NH-terminated TiN(111) with NH at every N site of the next layer, reaction N-H* + Ti(OiPr)4 → N-Ti(OiPr)3* + iPrOH (first ligand exchange), 0.93 nm² cell; rev-vdW-DF2//r2SCAN+rVV10 (remark: r2SCAN+rVV10 missed its lab check on barriers; a higher saddle may lie on the way; crowded by its periodic images); Ea from the adsorbed state: 0.91 eV; relative energy of the transition state (zero = separated reactants): -0.24 eV; reverse activation energy from the adsorbed products: 0.00 eV
c-Si, Te–Ga defect pair (Te_Si–Ga_Si), charge 0, spin 1/2, about C3v symmetry, nucleus: Si with 4 Si at 2.35 to 2.36 Å, 5.77 Å from the atom with the most spin, mean of 6 alike; DFT-HSE06 (remark: the cell is far too small for this state; sensitive to the k-mesh); Voronoi spin population of the atom: 0.006 electrons; PAW-sphere s spin population of the atom: 0.002 electrons; p contribution to the site's PAW-sphere spin magnetisation: 0.001 electrons
amorphous SiO2 with a surface OH density of 4.1 nm⁻², band of the antisymmetric C-H stretch of CH3 bonded to N (the lower in wavenumber of 2 such; 2 modes per cell) at the reacting site before the step (O)2Hf(NEtMe)2* + H2O → (O)2Hf(NEtMe)(OH)* + HNEtMe (earlier: Hf(NEtMe)4 binds at O-H and loses NEtMe as HNEtMe, then the grafted group loses NEtMe as HNEtMe to another O-H), 1.5 nm² cell; DFT-PBEsol (remark: one small patch, and a learned potential made the glass); avg. bond length (stretching bonds): 1.110 Å
amorphous Ga-Zn oxide (Ga:Zn = 1:2), O atom (neighbours Ga at 1.87 Å (which has 4 O), Zn at 2.00 Å (4 O), Zn at 2.05 Å (4 O), Zn at 2.13 Å (4 O)), defect-free, quenched sample 7, 1 eV broadening, energy scale calibrated to ZnO's measured peak; r2SCAN with half a core hole (remark: such values missed their lab check; a learned potential made the glass); O K-edge absorption onset at a cross section of 0.25 Mb: 532.24 eV; O K-edge XAS intensity-weighted average energy (IWAE, 528–548 eV): 539.05 eV; 1st peak energy in O K-XANES (of 3 peaks): 535.1 eV; energy of the 2nd of 3 maxima in the oxygen K-edge X-ray absorption spectrum: 537.7 eV; O K-edge photoabsorption peak location (no. 3 of 3): 544.2 eV
Co (P63/mmc), (10-12) surface, unreconstructed, terrace ending in a close pair of planes, vicinal to (10-11), lowest-energy edge termination in PBEsol, whose least coordinated atom is Co with 7 neighbours; DFT-PBEsol (remark: not checked against measurements); surface energy σ: 2.98 J/m2 [lab value: Co (phase not stated): mean surface energy 2.282 J/m² (high temperature, printed temperature unit doubtful)]
rutile SnO2, diffusion of interstitial vanadium, path: the lowest for long-range travel along one line, charge +4; DFT-r2SCAN (remark: the supercell may bias an open shell's anisotropy; not checked against measurements); energy barrier to migration with the cell volume changed hydrostatically by -1.5%: 0.649 eV; energy barrier to migration with the cell volume changed hydrostatically by +1.5%: 0.526 eV; activation energy for migration under -2% biaxial strain in the (001) plane: 0.708 eV; activation energy for migration under +2% biaxial strain in the (001) plane: 0.455 eV; activation energy for migration in the most favorable orientation, uniaxially stressed along [100] to -1% strain: 0.676 eV; activation energy for migration in the most favorable orientation, uniaxially stressed along [100] to +1% strain: 0.650 eV
monoclinic ZrO2, Pt dopant on a Zr site (Pt_Zr), charge -1, spin 1/2, about C1 symmetry, nucleus: O with 3 Zr at 2.08 to 2.19 Å and 1 Pt at 2.29 Å, 2.29 Å from the atom with the most spin; DFT-HSE06 (remark: this charge is never the stable one); isotropic ¹⁷O HFCC: -95.5 MHz; ¹⁷O dipolar hyperfine coupling T (A∥ = a_iso + 2T): -16.3 MHz; ¹⁷O quadrupolar coupling constant CQ: -2.39 MHz; quadrupolar asymmetry parameter ηQ: 0.16; Voronoi spin population of the atom: 0.112 electrons; PAW-sphere s spin population of the atom: 0.011 electrons
α-Ga2O3 (R-3c), interstitial Al, charge +3, no free-carrier scattering, averaged over directions; r2SCAN + T-matrix and Boltzmann transport (remark: this method missed its lab check on dopants that give free carriers; the defect's scattering is probably a little low); lattice thermal conductivity (LTC) with 1 × 10^17 defects/cm^3 at T = 300 K: 16.3 W/mK; phonon thermal conductivity at 300 K and a defect density of 1 × 10¹⁸ cm⁻³: 16.3 W/mK; phonon thermal conductivity at 300 K and a defect density of 1 × 10¹⁹ cm⁻³: 15.6 W/mK; lattice thermal conductivity κL (300 K, 1e20 defects/cm³): 12.1 W/mK; κ_lat(300 K) at a defect concentration of 1×10²¹ cm⁻³: 6.37 W/mK
ZrCl4 adsorbed on hydroxylated α-Al2O3(1-102), with 4.1 terminal OH and 4.1 bridging OH per nm², coverage 0.82 per nm², intact; r2SCAN+rVV10 (remark: a bond of the surface opens); slab deformation energy: 2.78 eV; adsorbate strain energy (distortion/interaction analysis): 3.24 eV; adsorbate-surface interaction energy relative to the deformed fragments: -9.45 eV; change in nonlocal dispersion energy on adsorption: -0.70 eV; change in zero-point energy upon adsorption: 0.05 eV; highest harmonic vibrational frequency of the adsorbate: 416 cm⁻¹
alpha-GaN, Mn–B defect pair (Mn_Ga–B_Ga), charge +1, spin 3/2, about C1 symmetry, nucleus: Ga with 4 N at 1.94 to 1.98 Å, 3.12 Å from the atom with the most spin; DD-PBE0 on HSE06 geometries (remark: the isotropic part lacks core polarization); Fermi contact term for ⁶⁹Ga: 26.9 MHz; axial hyperfine coupling constant b of ⁶⁹Ga (with A∥ = a + 2b): 1.64 MHz
the reaction Ir(CH2CHCHCH2)(Cp)* → Ir(Cp)* + CH2CHCHCH2* on Ir(111) precovered with 1.9 (Cp) per nm², 1.61 nm² cell; r2SCAN+rVV10//rev-vdW-DF2 (remark: the same calculation in rev-vdW-DF2 missed its lab check on clean surfaces' barriers; the layer has a lower arrangement that the search missed; DFT didn't follow the whole path; it binds differently on the clean surface; the clean surface's value is doubtful); TS energy shift, covered minus clean surface, gas-referenced: 1.17 eV
argutite (GeO2), Si–Sb defect pair (Si_Ge–Sb_Ge), charge +1, atom: Si with 6 O at 1.76 to 1.85 Å, part of the defect; HSE06 ΔSCF on r2SCAN geometries (remark: such values missed their lab check; the frozen core may make Si's shifts 10 to 20% too large); ΔEB(Si 2p) relative to Si_Ge (q = 0): 0.39 eV
HfO2/SiO2 gate stack on Si0.75Ge0.25(001) biaxially strained to Si, Ge atom (bonded to 1 B at 2.08 Å, 2 Si at 2.38 to 2.40 Å and 1 Ge at 2.43 Å; bonded to the added B; 1.7 Å into the Si0.75Ge0.25 from the Si0.75Ge0.25/SiO2 interface at the channel's lower face) at a Si dangling bond (backed by two Ge and one O) with B in place of the Si (charge 0; 0.9 Å into the Si0.75Ge0.25 from the Si0.75Ge0.25/SiO2 interface at the channel's lower face) in a stack; r2SCAN ΔSCF on HSE06 geometries (remark: atoms' shifts narrowly missed their lab check; one small model of the interface; the alloy is an ordered stand-in); change in the same atom's Ge 2p binding energy on introducing the defect: -0.04 eV
(1-100) GaN capped with SiO2, Si atom (bonded to 2 O at 1.61 to 1.68 Å, 1 N at 1.80 Å and 1 Si at 2.48 Å; 1.4 Å from the defect's centre; 0.8 Å into the amorphous SiO2 from the interface) at an O vacancy (charge 0; 1.4 Å into the amorphous SiO2 from the interface) in a stack; r2SCAN ΔSCF on HSE06 geometries (remark: atoms' shifts narrowly missed their lab check; one small model of the interface; the frozen core made Si's shifts 12% too large in test molecules); change in the same atom's Si 2p binding energy on introducing the defect: -0.65 eV
H loss from adsorbed NH3 to give NH2* and H* on Ru(10-15) after preadsorption of 1.8 C5H5 per nm², 1.69 nm² cell; optB88-vdW//rev-vdW-DF2 (remark: the same calculation in rev-vdW-DF2 missed its lab check on clean surfaces' barriers; the clean surface's cell may differ in width); TS energy shift, covered minus clean surface, gas-referenced: 0.32 eV
rhombohedral perovskite LaAlO3, diffusion of interstitial vanadium, path: the lowest for long-range travel along one line, charge +2; DFT-HSE06 (remark: rough, as the host's stress is far from linear; a rival form or path lies close; the supercell may bias an open shell's anisotropy; not checked against measurements); strain derivative of the migration barrier for biaxial strain in the (001) plane (tensile positive): -161 meV/%; min. dE_m/dε over orientations (uniaxial stress ∥ [100], tensile ε > 0): -292 meV/%; (∂Em/∂ε)_max over orientations, uniaxial stress along [100], tension positive: 142 meV/%